Within N12, AuAg3LaSi2 in Amm2, orthorhombic is found to have a calculated band gap of 0.0 eV.
GaScRbF7 in Amm2, orthorhombic was studied in MVS, where its calculated band gap equals 6.3 eV.